DFT results

GaInSe₄Zn (space group I4̄)
functional: r2SCAN meta-GGA
lattice parameter along the a axis: 5.643 Å
length of lattice vector c: 11.31 Å
mass density: 5.216 g/cm³
average distance from each atom to its closest neighbor: 2.457 Å

Hf6TeSe3 (space group Amm2)
functional: HSE06+D3(BJ)
DOS within ~0.2 eV of E_F: 0.270 states/eV per atom

AlCo₂NbNiTi (space group C2/m)
functional: r2SCAN meta-GGA
mass density: 7.395 g/cm³
average distance from each atom to its closest neighbor: 2.476 Å
lattice parameter along the a axis: 8.437 Å
b lattice parameter: 5.545 Å
length of lattice vector c: 6.918 Å
β (conventional cell): 107.1 degrees

InGa4AsSb4 (space group R3m)
functional: r2SCAN+D3(BJ)
DOS within ~0.2 eV of E_F: 0.032 states/eV per atom

WPtCd (space group P4/nmm), +3% biaxial strain in the (001) plane, other dimensions held
functional: r2SCAN meta-GGA
lowest ω_opt(Γ) (< 0 if imaginary): -28.14 1/cm

InAsSSe3 (space group P1)
functional: evGW0@r2SCAN
computed E_g (direct): 2.408 eV

Ca3Ta2O8 (space group R-3m)
functional: DFT (PBEsol)
heat of formation: -2.98 eV atom⁻¹

AlCoCuTa (space group F4̄3m)
functional: DFT (PBEsol)
G_H: 60.46 GPa
modulus of elasticity (Hill average): 165.0 GPa
C11: 242.7 GPa
C12: 183.9 GPa
C44: 97.63 GPa
Poisson's ratio from the Hill-averaged bulk and shear moduli: 0.365